DFT results

DFT (PBE) run on Ag3Sb (space group Pmmn, No. 59), neutral silver interstitial (Ag_{i}), 32-atom cell finished: largest shift of a host atom = 1.209 Å
DFT-LDA run on Cr2Te3 (space group R-3, No. 148), neutral tellurium interstitial (Te_{i}), 30-atom cell finished: largest shift of a host atom = 2.963 Å
DFT (PBE) run on KZnP (space group P6_3/mmc, No. 194), neutral zinc interstitial (Zn_{i}), under -1% of biaxial strain in the (0001) plane, 24-atom cell finished: largest shift of a host atom = 0.510 Å
DFT (PBE) run on CsInMoWO8 (space group P3m1, No. 156), neutral oxygen monovacancy (V_{O}) (site 4 of 4), 36-atom cell finished: largest shift of a host atom = 0.896 Å
r2SCAN meta-GGA run on ordered AlP0.8As0.2 (space group I-4, No. 82), neutral aluminum interstitial (Al_{i}), 40-atom cell finished: largest shift of a host atom = 0.166 Å
DFT (PBEsol) run on ordered BaGe0.5Si0.5 (space group Amm2, No. 38), neutral barium interstitial (Ba_{i}), 28-atom cell finished: largest shift of a host atom = 0.469 Å
DFT (PBEsol) run on CuHfTiSb3 (space group Pmm2, No. 25), neutral hydrogen interstitial (H_{i}), 24-atom cell finished: largest shift of a host atom = 0.081 Å
r2SCAN+D3(BJ) run on HfZr2S6 (space group P-3m1, No. 164), neutral oxygen interstitial (O_{i}), 36-atom cell finished: largest shift of a host atom = 0.919 Å
r2SCAN meta-GGA run on Al6PAs5 (space group Pm, No. 6), neutral aluminum interstitial (Al_{i}), 24-atom cell finished: largest shift of a host atom = 0.208 Å
PBE+D3(BJ) run on Sb4S3Te3 (space group Cm), neutral H interstitial, 30-atom cell finished: largest shift of a host atom = 0.360 Å
DFT (PBEsol) run on ordered Sn0.5Si0.5O2 (space group Cmmm, No. 65), neutral oxygen interstitial (O_{i}), 24-atom cell finished: largest shift of a host atom = 0.711 Å
DFT (PBEsol) run on ordered Sc0.5Al0.5N (space group P3m1, No. 156), neutral oxygen interstitial (O_{i}), 36-atom cell finished: largest shift of a host atom = 0.634 Å
DFT (PBEsol) run on KI (space group Fm-3m), neutral I interstitial, 32-atom cell finished: largest shift of a host atom = 0.519 Å
DFT (PBEsol) run on Rh (space group Fm-3m), neutral Rh interstitial, 27-atom cell finished: largest shift of a host atom = 0.365 Å
DFT (PBE) run on Si4GeC3 (space group P-43m, No. 215), neutral carbon interstitial (C_{i}), 32-atom cell finished: largest shift of a host atom = 1.879 Å
DFT (PBEsol) run on alpha-quartz GeO2 (space group P3_221, No. 154), neutral lithium interstitial (Li_{i}), 27-atom cell finished: largest shift of a host atom = 0.181 Å